GGA-PBEsol predicts that Rh₈CuNi (P4/mmm, No. 123) (P = 8 GPa) has a density of states within about 0.2 eV of the Fermi level of 1.305 states/eV per atom.
HSE06 hybrid DFT gives Nb₂MoAu₂ (I4/mmm, No. 139) a density of states within about 0.2 eV of the Fermi level of 0.422 states/eV per atom, a shear modulus (Hill average) of 76.80 GPa, a Young's modulus (Hill average) of 205.5 GPa, an elastic constant C11 of 311.6 GPa, an elastic constant C12 of 177.8 GPa and an elastic constant C13 of 156.6 GPa.
r2SCAN meta-GGA predicts that CuInNiSn2 (P3m1) (on the lattice of CuAuNiSn2) has a density of states within about 0.2 eV of the Fermi level of 0.351 states/eV per atom.
DFT-LDA gives Zr₂PdCu (P4/mmm, No. 123) a density of states within about 0.2 eV of the Fermi level of 1.107 states/eV per atom and a mean Fermi velocity of 3.210 10⁵ m/s.